Computed values

Task: estimate the PBEsol result for ordered Pb<sub>3</sub>P<sub>0.5</sub>As<sub>1.5</sub> (R-3m) ((0001) biaxial strain, ε<sub>∥</sub> = +1.5%, ε<sub>⊥</sub> = 0).
Answer: ⟨d<sub>NN</sub>⟩ 2.957 angstrom, min. As–1NN distance 3.004 angstrom and maximum first-shell As–neighbour separation r<sub>max</sub> 3.025 angstrom

Task: estimate the PBEsol result for the barium ruthenium tantalum oxide Ba<sub>2</sub>RuTaO<sub>6</sub> (Fm-3m) (uniaxial strain ∥ [001]: +3%, transverse dimensions constant).
Answer: ⟨d<sub>NN</sub>⟩ 2.176 angstrom, min. Ru–1NN distance 2.034 angstrom and maximum first-shell Ru–neighbour separation r<sub>max</sub> 2.107 angstrom

Q: What does PBEsol give for ZrTi3O8 (I-42m) (on the lattice of Hf3ZrO8)?
A: The ⟨d<sub>NN</sub>⟩ is 1.938 angstrom and the Ti-site bond length averaged over the 4 nearest neighbours is 1.935 angstrom.

Task: estimate the PBEsol result for β-germanium nitride (P6<sub>3</sub>/m) (uniaxial strain ∥ [1-100]: -2.25%, transverse dimensions constant).
Answer: ⟨d<sub>NN</sub>⟩ 1.822 angstrom, min. N–1NN distance 1.817 angstrom and maximum first-shell N–neighbour separation r<sub>max</sub> 1.837 angstrom

Q: What does PBEsol give for a free-standing 2D crystal of W<sub>3</sub>S<sub>4</sub>Se<sub>2</sub> (in-plane strain: +1.5%, biaxial)?
A: The ⟨d<sub>NN</sub>⟩ is 2.434 angstrom, the thickness excluding van der Waals radii is 3.268 angstrom, the min. S–1NN distance is 2.399 angstrom and the maximum first-shell S–neighbour separation r<sub>max</sub> is 2.418 angstrom.

Task: estimate the PBE result for InB<sub>4</sub>Ge (Pmmm) (constrained to the CdB<sub>4</sub>Ge lattice).
Answer: ⟨d<sub>NN</sub>⟩ 2.074 angstrom and In-site bond length averaged over the 12 nearest neighbours 2.662 angstrom

Task: estimate the PBEsol result for the potassium mercury bismuth fluoride K<sub>2</sub>HgBiF<sub>6</sub> (Fm-3m) (constrained to the Rb<sub>2</sub>HgBiF<sub>6</sub> lattice).
Answer: ⟨d<sub>NN</sub>⟩ 2.489 angstrom and K-site bond length averaged over the 12 nearest neighbours 3.356 angstrom

Task: estimate the PBEsol result for the lithium bismuth vanadium oxide LiBiV<sub>2</sub>O<sub>7</sub> (C2) (uniaxial strain ∥ [001]: +1.6%, transverse dimensions constant).
Answer: ⟨d<sub>NN</sub>⟩ 1.791 angstrom, min. Bi–1NN distance 2.221 angstrom and maximum first-shell Bi–neighbour separation r<sub>max</sub> 2.470 angstrom

Q: What does PBEsol give for LiGaTaP3 (Ama2) (on the lattice of LiAlTaP3)?
A: The ⟨d<sub>NN</sub>⟩ is 2.391 angstrom and the Ga-site bond length averaged over the 5 nearest neighbours is 2.453 angstrom.

Task: estimate the PBEsol result for Ni<sub>3</sub>Ag<sub>3</sub>Sn<sub>2</sub> intermetallic (P4mm) ([110]–[001] shear strain: +4.5%).
Answer: ⟨d<sub>NN</sub>⟩ 2.623 angstrom, min. Sn–1NN distance 2.534 angstrom and maximum first-shell Sn–neighbour separation r<sub>max</sub> 3.194 angstrom

Task: estimate the PBEsol result for W<sub>3</sub>Nb<sub>4</sub> intermetallic (R3m) (constrained to the W<sub>3</sub>Mo<sub>4</sub> lattice).
Answer: ⟨d<sub>NN</sub>⟩ 2.676 angstrom and Nb-site bond length averaged over the 12 nearest neighbours 2.843 angstrom

Task: estimate the PBEsol result for a free-standing 2D crystal of rhenium ditelluride.
Answer: ⟨d<sub>NN</sub>⟩ 2.670 angstrom, thickness excluding van der Waals radii 3.283 angstrom, length of lattice vector a 3.647 angstrom and Re-site bond length averaged over the 6 nearest neighbours 2.670 angstrom

Q: What does PBE give for Zn<sub>3</sub>SiO<sub>5</sub> (P4/nmm) ((001) biaxial strain, ε<sub>∥</sub> = +1%, ε<sub>⊥</sub> = 0)?
A: The ⟨d<sub>NN</sub>⟩ is 1.820 angstrom, the min. Zn–1NN distance is 1.920 angstrom and the maximum first-shell Zn–neighbour separation r<sub>max</sub> is 2.409 angstrom.

Q: What does PBEsol give for ordered Ge<sub>0.5</sub>Si<sub>0.5</sub>O<sub>2</sub> (I-4) (constrained to the SnSiO<sub>4</sub> lattice)?
A: The ⟨d<sub>NN</sub>⟩ is 1.652 angstrom and the Ge-site bond length averaged over the 4 nearest neighbours is 1.747 angstrom.

Q: What does PBE give for lutetium phosphate (I4<sub>1</sub>/amd) (constrained to the LaPO<sub>4</sub> lattice)?
A: The ⟨d<sub>NN</sub>⟩ is 1.735 angstrom and the Lu-site bond length averaged over the 8 nearest neighbours is 2.484 angstrom.

Q: What does PBE give for a free-standing 2D crystal of ReSSe?
A: The ⟨d<sub>NN</sub>⟩ is 2.450 angstrom, the thickness excluding van der Waals radii is 3.398 angstrom, the length of lattice vector a is 3.145 angstrom and the Re-site bond length averaged over the 6 nearest neighbours is 2.490 angstrom.

Q: What does r²SCAN give for Pb7SSe3Te3 (Cm) (+1.5% shear strain between [100] and [010]) (remark: doubtful: the cells may differ in a second way, such as a distortion that only some of them made, so their differences needn't come from the stated change)?
A: The ⟨d<sub>NN</sub>⟩ is 2.999 angstrom, the min. Se–1NN distance is 2.972 angstrom and the maximum first-shell Se–neighbour separation r<sub>max</sub> is 3.365 angstrom.

Q: What does PBE give for TiMn4Al8 (I4/mmm) (+4.5% shear strain between [110] and [001])?
A: The ⟨d<sub>NN</sub>⟩ is 2.516 angstrom, the min. Mn–1NN distance is 2.439 angstrom and the maximum first-shell Mn–neighbour separation r<sub>max</sub> is 2.618 angstrom.

Q: What does PBE give for the molybdenum chromium silicide MoCr<sub>2</sub>Si<sub>6</sub> (C222) ((001) biaxial strain, ε<sub>∥</sub> = +1%, ε<sub>⊥</sub> = 0)?
A: The ⟨d<sub>NN</sub>⟩ is 2.488 angstrom, the min. Mo–1NN distance is 2.561 angstrom and the maximum first-shell Mo–neighbour separation r<sub>max</sub> is 2.622 angstrom.

Q: What does PBEsol give for the titanium tantalum germanide TiTaGe<sub>2</sub> (Pmm2) ((001) biaxial strain, ε<sub>∥</sub> = +3.6%, ε<sub>⊥</sub> = 0)?
A: The ⟨d<sub>NN</sub>⟩ is 2.781 angstrom, the min. Ta–1NN distance is 2.790 angstrom and the maximum first-shell Ta–neighbour separation r<sub>max</sub> is 3.065 angstrom.

Q: What does PBEsol give for a sheet of ZnGeSe3?
A: The ⟨d<sub>NN</sub>⟩ is 2.513 angstrom, the thickness excluding van der Waals radii is 6.182 angstrom, the length of lattice vector a is 3.656 angstrom and the Zn-site bond length averaged over the 6 nearest neighbours is 2.657 angstrom.

Q: What does PBEsol give for BiSbS3 (Pnma) (on the lattice of BiSbSe3)?
A: The ⟨d<sub>NN</sub>⟩ is 2.590 angstrom and the first-shell ⟨d⟩ at the S site is 2.710 angstrom.

Task: estimate the PBE result for the lithium copper phosphide LiCu<sub>2</sub>P<sub>2</sub> (I4/mmm) (uniaxial strain ∥ [001]: +2.4%, transverse dimensions constant).
Answer: ⟨d<sub>NN</sub>⟩ 2.414 angstrom, min. Cu–1NN distance 2.368 angstrom and maximum first-shell Cu–neighbour separation r<sub>max</sub> 2.368 angstrom

Task: estimate the PBEsol result for a free-standing 2D crystal of SnTiSe<sub>3</sub>Te.
Answer: ⟨d<sub>NN</sub>⟩ 2.610 angstrom, thickness excluding van der Waals radii 3.426 angstrom, length of lattice vector a 3.586 angstrom, lattice constant b 6.765 angstrom and Sn-site bond length averaged over the 6 nearest neighbours 2.799 angstrom